Compound, Symmetry, System, Functional, Result
Mn4FeTe5, R-3m, -, DFT-r2SCAN, formation energy per atom -0.41 eV/atom
CsInSi7Te12, P1, temperature: 300, DFT-r2SCAN, κL along c at room temperature (r2SCAN-BTE) 0.17 W/mK